Compound & Case & Functional & Remark & Mean energy of the second-lowest minority-spin W d level in the conduction band relative to the VBM [eV] & Bottom of the second-lowest minority-channel W d state in the conduction band, referenced to the valence band top [eV] & Upper limit of the second-lowest minority-spin tungsten d level inside the conduction band, above the VBM [eV] & Filling of the second minority-spin W d level counted up from the lowest, in the conduction band [%] & Share of the second-lowest minority-spin W d level in the conduction band residing on W [%] \\
\hline
rutile GeO$_2$ (P42/mnm) doped with W on 6.25% of the Ge sites (2.2×10²¹ cm⁻³) & periodic array of neutral dopants, at the undoped r2SCAN lattice, site symmetry mmm, no spin-orbit coupling & HSE06 on r2SCAN geometries & not checked against measurements; another form is close in energy, and other methods may prefer it & 6.00 & 5.87 & 6.20 & 0.0 & 71 \\